DFT results

Task: estimate the r2SCAN with hybrid band edges result for amorphous Sn<sub>0.5</sub>Ti<sub>0.5</sub>O<sub>1.45</sub>N<sub>0.36</sub> on GaN (remark: a learned potential made the glass).
Answer: hole barrier 0.023 eV